Formula	Symmetry	Method	Interband ε2 (0.5 eV)	Interband ε2 (0.75 eV)	Interband ε2 (1 eV)	Interband ε2 (1.25 eV)	Interband ε2 (1.5 eV)	Interband ε2 (2 eV)
Sc2ReSi2	P4/mbm	r²SCAN	26	21	30	27	24	16